Calculated properties

La6PS5 in C2/m | r2SCAN+rVV10 | ΔH_f: -2.38 eV atom⁻¹
Na₃Sc₃TiTe₈ (sodium scandium titanium telluride) in R3̄m | r2SCAN+rVV10 | DOS-weighted average of E − E_VBM over occupied Te 5p states: -2.50 eV
Na₂RhF₅ (sodium rhodium fluoride) in Cmcm | r²SCAN | conduction-band density-of-states effective mass: 5.7 m₀ | N_c at 300 K: 3.4e+20 per cm³ | gap to the next-higher conduction band: 0.00 eV | hole effective mass: 7.6 m₀ | hole density-of-states effective mass: 18 m₀ | effective density of states in the valence band at 300 K: 1.9e+21 per cm³
Y-Cu-Ag compound YCuAg in C2/m | r²SCAN | yttrium 4d occupation number per atom: 2.2 | E_F-referenced center of mass of the occupied Y 4d partial DOS: -2.20 eV | copper 3d occupation number per atom: 9.7 | E_F-referenced center of mass of the occupied Cu 3d partial DOS: -3.25 eV | silver 4d occupation number per atom: 9.8 | E_F-referenced center of mass of the occupied Ag 4d partial DOS: -5.25 eV